{"formula": "Mo2STeSe2", "sg": "Pm", "xc": "r²SCAN+rVV10", "density of states within about 0.4 eV of the Fermi energy [states/eV per atom]": 0.281, "mixing enthalpy with respect to Pm Mo2STe3 and Pm Mo2SSe3 [meV/atom]": -13.25}